DFT results

Crystal & Space group & Case & Method & Net magnetic moment [μB/atom] \\
\hline
CoS2O6F2 (cobalt(II) fluorosulfate) & #147 & sheet, layer count 1 & hybrid DFT (HSE06) & 0.27 \\
MnNiS4 & C2/m & sheet, 1 layer & rVV10 & 0.47 \\
Ni2Cu4Al & R3m & (11-20) surface, 3.8 Å film & DFT (PBEsol) & 0.12 \\
(101) Pd5Ni surface & #123 & 5.3 Å slab & PBEsol+SOC & 0.43 \\
Co2PtNi3Al6 & - & (100) film, t_film ≈ 12 Å, surface ∥ parent {102}_tet, Ir replacing the outermost Co & HSE12 & 0.14 \\
MnAsS4 & #12 & sheet, layer count 1 & DFT-LDA & 0.33 \\
Li2MgCoF6 & #146 & - & mBEEF & 0.30 \\
(010) LiAg3Ru2O6 surface & #12 & 13.3 Å slab & r2SCAN+rVV10 & 0.26 \\